Simulation summary

## amorphous InGaZnO4 with a low mass density of 5.53 g cm⁻³, O atom (bonded to 2 In and 2 Zn; 3.39 Å from the defect) at an O vacancy (charge 0; the missing O was bonded to 2 In and 1 Ga; nearest metals In at 1.9 Å, In at 2.0 Å, Ga at 2.9 Å, Zn at 3.9 Å and Zn at 4.0 Å)
HSE06 on r2SCAN geometries results
remark: such values missed their lab check; a learned potential made the glass
C_Q(¹⁷O): 3.04 MHz